| crystal | symmetry | system | theory | remark | isotropic part of the ¹⁷O hyperfine tensor [MHz] | ¹⁷O anisotropic hfi parameter (A∥ − a)/2 [MHz] |
|---|---|---|---|---|---|---|
| monoclinic HfO2 | P21/c | interstitial Fe, charge +3, spin 3/2, about Ci symmetry, nucleus: O with 1 Fe at 1.81 Å and 3 Hf at 2.19 to 2.29 Å, 1.81 Å from the atom with the most spin, mean of 2 alike | r2SCAN on HSE06 geometries | in a test radical the isotropic part was over 25% off the all-electron value | -5.13 | 3.43 |
| alpha-quartz SiO2 | P3221 | As_Si, charge 0, spin 1/2, about C2 symmetry, nucleus: O with 1 Si at 1.63 Å and 1 As at 1.74 Å, 1.74 Å from the atom with the most spin, mean of 2 alike | r2SCAN on HSE06 geometries | this charge is never the stable one; in a test radical the isotropic part was over 25% off the all-electron value | -26.3 | -7.63 |